First-principles data

When Ti_Al defect near the interface between amorphous Al2O3 and the amorphous InGaZnO4 beneath it (0.5 Å into the amorphous Al2O3 from interface 2, at a site bonded to 4 O, Fermi level at the VBM of amorphous InGaZnO4, against hcp Ti and fcc Al) is calculated with HISS (remark: one site in one model; a hybrid's energy for a metal is a doubtful reference; not checked against measurements), the defect formation energy in charge state +1 is -3.44 eV and the defect formation energy in charge state 0 is 0.53 eV.
We ran RPBE//rev-vdW-DF2 on SiH3 adsorbed on Ru/Si-terminated CsCl-type RuSi(110) precovered with 16.5 Ru per nm² (0.97 nm² cell) (remark: the same calculation in rev-vdW-DF2 missed its lab check on clean surfaces; the program warned about an electronic state) and found that its formation energy w.r.t. SiH4(g) + H2(g) is -1.64 eV and its adsorption energy relative to that on the clean surface (positive = destabilized) is -0.83 eV.
When SiH3 adsorbed on Ni-terminated δ-Ni2Si(100) (axes b < a < c) precovered with 13.4 Si per nm² (1.05 nm² cell) is calculated with RPBE//rev-vdW-DF2 (remark: the same calculation in rev-vdW-DF2 missed its lab check on clean surfaces; the surface itself rearranges), the formation energy w.r.t. SiH4(g) + H2(g) is -0.57 eV and the adsorption energy relative to that on the clean surface (positive = destabilized) is 0.73 eV.
When an O vacancy near the interface of SiO2 on the polar faces of 4H-SiC (model 3) (5.3 Å into the amorphous SiO2 from interface 1, the Si face, (0001), of 4H-SiC against SiO2, at a site bonded to 2 Si, Fermi level at the VBM of 4H-SiC, against O2 molecules) is calculated with HSE (remark: one site in one model; not converged with the cell's size; not checked against measurements), the defect formation energy in charge state +2 is 3.82 eV.
When Ti on Si's site near the interface of SiO2 on Si0.75Ge0.25(001) strained to Si (1.3 Å into the amorphous SiO2 from interface 1, at a site bonded to 4 O, Fermi level at the VBM of Si0.75Ge0.25, against hcp Ti and Si) is calculated with r²SCAN (remark: one site in one model; not checked against measurements), the defect formation energy in charge state 0 is -0.66 eV.
We ran r²SCAN+rVV10//rev-vdW-DF2 on HCOO on Ir(111) precovered with C5HF6O2 (hfac) at 1.9 per nm² (1.61 nm² cell, hfac: hexafluoroacetylacetonate) (remark: the same calculation in rev-vdW-DF2 missed its lab check on clean surfaces) and found that its formation energy taking H2O(g), CH4(g) and H2(g) as reference states is 1.07 eV.
We ran RPBE//rev-vdW-DF2 on atomic Rh adsorbed on Si-terminated MnP-type RhSi(011) (axes b < a < c) precovered with 2.5 Cl per nm² (1.58 nm² cell) (remark: the same calculation in rev-vdW-DF2 missed its lab check on clean surfaces) and found that its formation energy relative to Rh(s) is 0.48 eV and its adsorption energy relative to that on the clean surface (positive = destabilized) is -0.06 eV.
We ran r²SCAN on a Ga vacancy near the interface of Al2O3 on the Ga-terminated surface of GaAs(001) (9.0 Å into the GaAs from interface 2, the lower cation-terminated (001) face of GaAs against Al2O3, at a site bonded to 4 As, Fermi level at the VBM of GaAs, against α-Ga) (remark: one site in one model; the defect moves or rebonds away from this site; not converged with the cell's size; not checked against measurements) and found that its defect formation energy in charge state +1 is 3.45 eV and its defect formation energy in charge state 0 is 4.09 eV.
We ran HISS on an In vacancy near the In-terminated InP(001)/Al2O3 interface (6.5 Å into the InP from interface 1, the upper cation-terminated (001) face of InP against Al2O3, at a site bonded to 4 P, Fermi level at the VBM of InP, against tetragonal In) (remark: one site in one model; a hybrid's energy for a metal is a doubtful reference; not checked against measurements) and found that its defect formation energy in charge state -2 is 6.78 eV and its defect formation energy in charge state -3 is 8.11 eV.
We ran HISS on substitutional C on the Si site near the Al2O3/4H-SiC(0001) interface (5.9 Å into the 4H-SiC from interface 1, the Si face, (0001), of 4H-SiC against Al2O3, at a site bonded to 4 C, Fermi level at the VBM of 4H-SiC, against graphite and Si) (remark: one site in one model; not checked against measurements) and found that its defect formation energy in charge state 0 is 4.17 eV.
We ran HSE on N on O's site near the interface of SiO2 on the polar faces of Al0.25Ga0.75N (2.5 Å into the amorphous SiO2 from interface 2, the N face, (000-1), of Al0.25Ga0.75N against SiO2, at a site bonded to 2 Si, Fermi level at the VBM of Al0.25Ga0.75N, against N2 molecules and O2 molecules) (remark: one site in one model; not checked against measurements) and found that its defect formation energy in charge state +1 is 3.65 eV, its defect formation energy in charge state 0 is 5.03 eV and its defect formation energy in charge state -1 is 7.40 eV.
When ZrCl on aluminum-terminated D0₂₃-structured ZrAl3(110) is calculated with r²SCAN+rVV10//rev-vdW-DF2 (remark: the same calculation in rev-vdW-DF2 missed its lab check), the formation energy with Zr(s), HCl(g) and H2(g) as reference states is -2.26 eV.